First-principles data

* IrCp(CO)2 adsorbed on Ir(211) precovered with 7.7 NH per nm², 1.82 nm² cell: rev-vdW-DF2 (remark: this method missed its lab check on clean surfaces) E_ads (negative if bound) -2.80 eV
* NH3/Rh(100): rev-vdW-DF2 closest N(ads)–Rh(surf) contact 2.14 Å, intramolecular N–H bond length of the adsorbed species 1.02 Å
* clean Ge(100)-p(2×2) with buckled dimers, N atom (in C2H6N; bonded to 2 C, and to Ge of the surface) of the adsorbed product of the step Ta(NMe2)5 → Ta(NMe2)4* + NMe2*, coverage 0.78 per nm²: PBEsol ΔSCF on r2SCAN+rVV10 geometries (remark: not checked against measurements; the product may have lower forms) ΔBE(N 1s) referenced to N with 2 C neighbors and one Ta neighbor in gaseous Ta(NMe2)5, 5-atom average -0.12 eV
* B1-phase Zn0.67Mg0.33O with In occupying 8.33% of the cation sites and 4.17% of the cation sites vacant for charge compensation, stress-free, one quasi-random Zn26Mg16In4O48 cell: r2SCAN (remark: not checked against measurements) lattice constant a 4.280 Å
* pristine Ru(0001), band of the rock of CH3 bonded to N (mixed with the antisymmetric N-C stretch of CH3 bonded to N; the 3rd highest in wavenumber of 3 such; 2 modes per cell) at the reacting site before the step SiMe3* → SiMe2* + Me* (earlier: SiMe3(NMe2) dissociates at its bond to NMe2), 1.0 nm² cell: PBEsol (remark: such values missed their lab check in r2SCAN+rVV10) mean harmonic wavenumber weighted by IR intensity 1013 cm^-1
* joint attack of HF and H3O⁺ in water that cleaves the Ge–O bond of Ge(OH)F2-OSiH3 (a molecular model of SiGe oxide), 3 further explicit waters, etchant at 1 mol/L, its parts already together, an alternative to the lowest path found, associative path: LC-ωPBE-D3(BJ)/SMD//B3LYP-D4 (remark: this method missed its lab check; rough, as a constrained structure stands in for a saddle) ΔG‡(25 °C, largest rise from reactants or any earlier minimum) 48.8 kJ mol⁻¹
* α-quartz silicon(IV) oxide [P3_221, trigonal], Hf-Hf pair (Hf_Si–Hf_Si), charge -1, spin 1/2, about C1 symmetry, nucleus: O with 1 Si at 1.58 Å and 1 Hf at 1.95 Å, 3.7 Å from the atom with the most spin: HSE06 ¹⁷O hyperfine coupling (Axx + Ayy + Azz)/3 -28.1 MHz, ¹⁷O anisotropic HFCC A_aniso (A∥ = A_iso + 2A_aniso) -3.06 MHz, electric quadrupole interaction constant eQV_zz/h of O-17 -3.03 MHz, electric field gradient asymmetry parameter 0.23, Voronoi spin population of the atom 0.069 electrons, l = 0 projected spin population in the atom's PAW sphere 0.003 electrons
* ordered GeSe0.75S0.25 [P-1, triclinic], Na at an interstitial site (Na_i), an ordered alloy: r2SCAN+rVV10 (remark: this charge state isn't settled) minimum Na–S interatomic distance in charge state -1 2.64 Å
* amorphous In-Ga oxide (In:Ga = 2:1), In atom (with a share of the trapped electrons; neighbours O at 2.18, 2.22, 2.37, 2.38 and 2.52 Å; nearest metal Ga at 2.72 Å; 3.42 Å from the defect) at an O vacancy holding one H (charge -1; as H on metal; the missing O was bonded to 2 In and 1 Ga; nearest metals Ga at 1.9 Å, In at 2.1 Å, In at 2.3 Å, In at 3.2 Å and Ga at 3.3 Å): LAK on r2SCAN geometries (remark: such values missed their lab check, which had only other elements; a learned potential made the glass; metals trap two of the electrons, and in HSE06 such forms are almost never as stable as charge +1) C_Q (e²qQ/h) of ¹¹⁵In -295 MHz, quadrupolar asymmetry parameter ηQ 0.61
* the reaction Ni(EtCp)2* → Ni(cyclo[C(CHCH3)CHCHCHCH])(EtCp)* + H* on Ni/Si-terminated NiSi(111) precovered with 3.9 I per nm², 1.54 nm² cell: RPBE//rev-vdW-DF2 (remark: the layer rearranges into a higher form than its reference, and a lower one may exist) transition-state energy relative to that on the clean surface, both referenced to the gas phase 1.02 eV
* amorphous mixed oxide of indium, gallium and zinc in the atomic proportions 1:1:2, O atom (bonded to 1 In, 1 Ga and 1 Zn; 3.57 Å from the defect) at interstitial H (charge +1; as a hydroxyl; nearest metals In at 2.7 Å, In at 2.8 Å, Zn at 2.9 Å, Zn at 2.9 Å and Ga at 3.1 Å): r2SCAN (remark: such values missed their lab check; a learned potential made the glass) electric quadrupole coupling constant C_Q of the O-17 nucleus 3.81 MHz, quadrupolar asymmetry parameter ηQ 0.76
* breaking of the Si-O bond in a cluster model of SiO2, SiF3-OSi(OH)3, on reaction with F⁻ in the aqueous phase, 6 further explicit waters, etchant at 1 mol/L, associative path: ωB97M-V/SMD//B3LYP-D4 (remark: this method missed its lab check) gas-phase electronic contribution to the activation free energy at 25 °C -7.6 kJ mol⁻¹, implicit-solvent correction to the activation free energy at 25 °C 41.1 kJ mol⁻¹, zero-point vibrational energy (ZPVE) contribution to the Gibbs energy of activation at 25 °C -4.5 kJ mol⁻¹, thermal enthalpy correction to ΔG‡ (excluding ZPE) at 25 °C 0.0 kJ mol⁻¹, activation entropy term −TΔS‡ at 25 °C -2.2 kJ mol⁻¹
* amorphous mixed oxide of indium, gallium and zinc in the atomic proportions 1:2:1, Ga atom (with a share of the trapped electrons; neighbours O at 1.91, 1.92 and 1.93 Å; nearest metal Ga at 2.57 Å; 1.44 Å from the defect) at an O vacancy (charge 0; the missing O was bonded to 1 In and 2 Ga; nearest metals Ga at 1.4 Å, Ga at 1.5 Å, In at 3.3 Å, In at 3.4 Å and Ga at 3.5 Å): HSE06 on r2SCAN geometries (remark: such values missed their lab check; a learned potential made the glass; includes a lasting rearrangement of the glass) ⁷¹Ga C_Q 25.6 MHz, quadrupolar asymmetry parameter ηQ 0.81
* amorphous HfSiO4, reaction Si-O + CH3OH → Si-OCH3 + H-O of one molecule with one Si-O bond, at one 1.62 Å bond picked as typical, with the attacked Si bonded to 4 O, and the leaving O to 2 Si at an angle of 133° to the bond: PBE0-D3(BJ) on r2SCAN+rVV10 geometries (remark: not checked against measurements; a learned potential made the glass; the search is unsure in glasses with a metal) pre-reactive complex energy relative to the separated reactants (free molecule and empty glass) 0.97 eV
* alpha-aluminium oxide [R-3c, rhombohedral], F-C pair (F_O–C_Al), charge +1, spin 1/2, about C1 symmetry: HSE06 total spin population on the Al atoms 0.05 electrons, total spin population on the C atoms 0.68 electrons, total spin population on the F atoms 0.00 electrons, total spin population on the O atoms 0.27 electrons
* Si(OH)3-OH + OH⁻ in water (Si-O bond cleavage), 2 further explicit waters, etchant at 1 mol/L, associative path: r2SCAN-D4/SMD//B3LYP-D4 (remark: this method missed its lab check) ΔG of the reactant complex vs. separated reactants (25 °C) -21.9 kJ mol⁻¹, Gibbs free energy of the first transition state (Si-O bond formation) relative to the separated reactants at 25 °C 25.0 kJ mol⁻¹, free energy of the adduct intermediate relative to the isolated reactants at 25 °C 4.0 kJ mol⁻¹, Gibbs free energy of TS2 (Si–O bond cleavage) relative to the separated reactants at 25 °C 26.1 kJ mol⁻¹, relative Gibbs energy of the post-reaction complex (25 °C, separated reactants as zero) -25.1 kJ mol⁻¹